Calculated properties

orthorhombic BiIn<sub>2</sub> (Fmmm) | r²SCAN+rVV10 | Drude plasma energy ħΩ_p: 8.11 eV | Fermi-surface rms average of v<sub>F</sub>: 13.1 ×10⁵ m/s | product of electrical resistivity ρ and carrier mean free path λ: 10.3 ×10⁻¹⁶ Ω m² | ħω_p,min: 7.21 eV | maximum plasma frequency: 8.67 eV | ρλ along the most favorable axis: 8.80 ×10⁻¹⁶ Ω m²